First-principles data

compound, space group, method, volume [Å³/atom]
AlB3N4, Imm2, PBE+D3(BJ), 10.3